{"formula": "Y4Ni3PdAs4", "sg": "Pmm2", "xc": "r2SCAN", "remark": "doubtful: the cell and its end members may not have kept one structure", "energy of mixing from YPdAs and YNiAs in the Pnma structure [meV/atom]": 15.30}